According to DFT (r2SCAN), gallium aluminum antimonide (GaAlSb2) (Cm) (+3% uniaxial strain parallel to [010]) has an E_strain of 6.696 meV atom⁻¹ and a uniaxial stress (tension positive) of 2.431 GPa. According to CHGNet 0.3.0 (machine-learned potential), molybdenum chromium silicide (MoCrSi2) (P2_1) (biaxial ε∥ = +1.6%, (100) plane) has an E_strain of 2.754 meV atom⁻¹ and an average in-plane normal stress (+ tensile, − compressive) of 1.993 GPa. At the PBE+D3(BJ) level, CdI2-type MgBr2 (P-3m1) (+1% biaxial strain in the (0001) plane, other dimensions held) shows an E_strain of 1.064 meV atom⁻¹ and an average in-plane normal stress (+ tensile, − compressive) of 0.738 GPa. At the PET-OMat-S (machine-learned potential) level, ZrMoN2 (P-3m1) (+2% uniaxial strain along [0001]) shows an E_strain of 4.691 meV atom⁻¹ and a uniaxial stress (tension positive) of 7.520 GPa.